Computed values

Zr2TaRu6Sn3 (Cmmm) by PET-OMAD-S (machine-learned potential) (remark: doubtful: the cell is unstable against strain in DFT) => bulk modulus 200 GPa
HgCd$_{2}$S$_{2}$Se (P1) by r2SCAN+D3(BJ) => transverse wave speed c$_{T}$ in a polycrystalline solid 1.678 km s⁻¹, θ$_{D}$^el 196.1 K
Li$_{2}$BaCaP$_{2}$ (lithium barium calcium phosphide) (P$\bar{3}$m1) by PBE0 => lowest ω$_{opt}$(Γ) (< 0 if imaginary) 85.69 cm⁻¹
Lu2ZnSb (Amm2) by PBEsol => Poisson's ratio ν$_{H}$ in the Hill approximation 0.267, longitudinal sound speed in the polycrystalline material 3.731 km s⁻¹, transverse wave speed c$_{T}$ in a polycrystalline solid 2.104 km s⁻¹, θ$_{D}$^el 245.6 K